Simulation summary

DFT-PBEsol predicts that GeSe$_{2}$ (Fdd2, No. 43) has a V/N of 26.7 Å3/atom.
HSE12s predicts that a (100) slab of KAu$_{3}$Sn$_{3}$ (Pmmn, No. 59) (4.7 Å thick layer) (remark: doubtful: it includes the strain energy of another functional's geometry) has an E$_{surf}$ of 0.41 J m⁻².